Computed values

RbKAgNbO4 (I-4)
functional: MACE-MPA-0 (machine-learned potential)
remark: doubtful: the cell and its end members may not have kept one structure
ΔE_mix vs. I4̄ K₂AgNbO₄ and I4̄ Rb₂AgNbO₄: 8.719 meV/atom